Simulation summary

HSE06-D3(BJ)//r2SCAN+rVV10 with a ωB97M-V cluster correction run on Ge(111), with one H on each top Ge atom, etch step I2(g) → I (on its neighbour I) + I (on the site's own Ge), with the surface's Ge-I parted (the first reaction of I2 near the Ge-Ge back bond of (*Ge)GeI3; once the site has reacted with 2 HI), 1.25 nm² cell (remark: r2SCAN+rVV10 missed its lab check on barriers; another bond may react more easily) finished: activation barrier (from the adsorbed state) = 1.22 eV, transition-state energy (relative to the separated reactants) = 0.60 eV
rev-vdW-DF2//r2SCAN+rVV10 run on (101) face of α-cristobalite (SiO₂) bearing 4.9 single silanols (≡Si–OH) per square nanometre, reaction O-BH2* + H2O → O-BH(OH)* + H2 (co-reactant's ligand exchange; following O-H* + BH3 → O-BH2* + H2; the grafted B is bonded to one O of the surface), lateral cell size 1.63 nm² (remark: r2SCAN+rVV10 missed its lab check on barriers) finished: activation barrier (from the adsorbed state) = 0.71 eV, transition-state energy (relative to the separated reactants) = -0.15 eV, reverse barrier (from the adsorbed products) = 1.26 eV
HSE06-D3(BJ)//r2SCAN+rVV10 run on Si0.5Ge0.5(100)-(2×1), with one Cl on each dimer atom, etch step (*Si)SiCl3 + H(g) → *Si• + SiHCl3(g) (H• breaking the last Si-Si back bond; once the site has reacted with 2 Cl2), at a site where one Si atom starts bonded to Cl at 2.05, Cl at 2.06, Cl at 2.06, Si at 2.46 Å, 1.22 nm² cell (remark: this method missed its lab check on barriers; includes the strain of a crowded layer; one random arrangement of the alloy; semilocal DFT tends to lower or remove radicals' barriers; the saddle covers only part of the step) finished: activation barrier (from the adsorbed state) = 0.37 eV, transition-state energy (relative to the separated reactants) = 0.34 eV, reverse barrier (from the adsorbed products) = 3.73 eV, overall barrier (largest rise from any state to a later one, desorption included) = 0.39 eV
RPBE//r2SCAN+rVV10 run on c(4×4)β reconstruction of clean AlAs(001), reaction H2(g) → H* + H* (dissociative adsorption) at the two atoms of one dimer (bare As and bare As), site: central dimer of a block, cell area: 1.28 nm² (remark: r2SCAN+rVV10 missed its lab check on barriers) finished: activation barrier (from the adsorbed state) = 2.20 eV, transition-state energy (relative to the separated reactants) = 2.23 eV
RPBE//r2SCAN+rVV10 run on otherwise clean InN(101̄0) surface, reaction CH3* + H* → CH4(g) (recombinative desorption) at two top atoms that face each other across a trough (In-CH3 and N-H), lateral cell area of 1.61 nm² (remark: r2SCAN+rVV10 missed its lab check on barriers) finished: activation barrier = 1.66 eV, reverse barrier (from the adsorbed products) = 0.83 eV
r2SCAN+rVV10 run on amorphous Si₃N₄ with NH₂ and NH surface densities of 4.3 and 4.3 nm⁻², etch step (*N)2SiF2 + HCl(g) → (*N)SiClF2 + *NH (HCl breaking the Si-N back bond; once the site has reacted with 1 HF), Si site with initial bond lengths Si-F 1.59, 1.60 Å and Si-N 1.71, 1.73 Å, breaking the 1.71 Å bond, 1.16 nm² cell (remark: this method missed its lab check on barriers; a higher saddle may lie on the way; a proton is already shared or passed in the adsorbed state; its edge-sharing tetrahedra may be unusually reactive; one patch of a glass that a learned potential made; one site of one small amorphous model; the saddle covers only a later part of the step; the saddle may be that of another motion; the surface is metastable, as it has a lower form) finished: activation barrier (from the adsorbed state) = 1.50 eV
HSE06-D3(BJ)//r2SCAN+rVV10 run on GaN(0001) surface with spectator H adatoms away from the reaction site, reaction SiH2Cl2(g) + NH2* → NH(SiH2Cl)* + HCl(g) (exchange with a surface group; the molecule's Si atom gives one of its own H atoms to the leaving group, and takes the surface's) at a surface Ga atom, 3/4 ML H, with an H-terminated Ga neighbour, 1.05 nm² supercell (remark: not checked against measurements; a barrierless path may exist; a higher saddle may lie on the way; other bonds change too; the products lie above the transition state; the saddle covers only a later part of the step; the surface rearranged as it relaxed) finished: activation barrier (from the start of the path) = 1.74 eV, transition-state energy (relative to the separated reactants) = -0.59 eV
rev-vdW-DF2//r2SCAN+rVV10 run on hydroxylated rutile-SnO₂(110) carrying 4.7 terminal OH nm⁻² and 4.7 bridging OH nm⁻², reaction OH* + H2O2 → OOH* + H2O (surface group's replacement), lateral cell area of 1.29 nm² (remark: not checked against measurements; a lower path may exist; sensitive to the slab's thickness) finished: activation barrier (from the adsorbed state) = 1.05 eV, transition-state energy (relative to the separated reactants) = 0.44 eV, reverse barrier (from the adsorbed products) = 0.93 eV
ωB97M-V//r2SCAN+rVV10 run on hydroxylated bixbyite In₂O₃(111) surface with a bridging OH density of 3.4 nm⁻², reaction OH* + N2H4 → NHNH2* + H2O (surface group's replacement), lateral cell area of 1.78 nm² (remark: not checked against measurements; the barrier may be largely the molecule's release from another site) finished: activation barrier (from the adsorbed state) = 0.87 eV, transition-state energy (relative to the separated reactants) = -0.50 eV, reverse barrier (from the adsorbed products) = 0.46 eV, overall barrier (largest rise from any state to a later one, desorption included) = 1.07 eV
HSE06-D3(BJ)//r2SCAN+rVV10 run on unmodified (1̄11) face of monoclinic-phase HfO₂, ligand transfer O* + TaF5 → O-TaF4* + F*, which hands F to a top Hf atom (originally bonded to 6 O), A = 1.31 nm² per surface cell (remark: not checked against measurements; a higher saddle may lie on the way) finished: activation barrier (from the adsorbed state) = 0.69 eV, transition-state energy (relative to the separated reactants) = -2.88 eV, reverse barrier = 0.49 eV
rev-vdW-DF2//r2SCAN+rVV10 run on pristine Ir(111) surface, reaction CoCp2 → Co(C5H5)* + C5H5* (dissociative adsorption), lateral cell area of 1.02 nm² (remark: r2SCAN+rVV10 missed its lab check on barriers; a higher saddle may lie on the way; the saddle covers only a later part of the step; the saddle may be that of another motion) finished: activation barrier (from the adsorbed state) = 0.85 eV, transition-state energy (relative to the separated reactants) = -0.84 eV
r2SCAN+rVV10 run on bare tetragonal W2N(001), of the β-Mo2N type, etch step NF3(g) → 2 F (each on 1 W) + NF (on 1 W) (NF3 breaking its N-F bond), A = 1.46 nm² per surface cell (remark: not checked against measurements; no saddle was found; the surface is metastable, as it has a lower form) finished: activation barrier (from the start of the path) = 0.00 eV